Zn2Cd3SSe4 (Imm2) by GGA-PBEsol => lowest optical phonon at the zone centre (negative if imaginary) 35.36 cm⁻¹
CsSrBi (P4/nmm), P = 3 GPa by GGA-PBEsol => elastic constant C13 21.15 GPa, elastic constant C33 41.36 GPa, elastic constant C44 1.53 GPa, Poisson's ratio (Hill average) 0.402
Mg3Se2Te (P3m1) by HSE06 => mean electron mass 0.21 electron masses
Hf4Al3 (P6/mmm), +4.5% biaxial strain in the (0001) plane by LAK => volume 20.9 Å³ per atom
Sr3Bi2 (R-3c) by LAK (remark: doubtful: it includes the strain energy of another functional's geometry) => energy of formation -0.85 eV per atom
ordered AgZnAl0.5Ga0.5S3 (P1) by PET-OMAD-S+D3(BJ) (machine-learned potential) => energy of formation -0.73 eV per atom
Na2HgSnS2Te2 (Fmm2), ε = +1.5% along [001], all other strain components zero by HSE06 => calculated band gap 0.68 eV
HgTl4P4Te (R3m) by MACE-MPA-0 (machine-learned potential) => bulk modulus 49 GPa